Calculations on Ba2PdO2F2 [I4/mmm] with revTPSS yield a theoretical energy gap of 0.0 eV.

Calculations on Co5Si [Cmmm] with BEEF-vdW yield a theoretical energy gap of 0.0 eV.

With HSEsol, we obtain for Ru3Mo4 [I4/mmm] (on the lattice of W3Mo4) a theoretical energy gap of 0.0 eV.

With WC, we obtain for CoPt3Al12 [P4/mmm] a theoretical energy gap of 0.0 eV.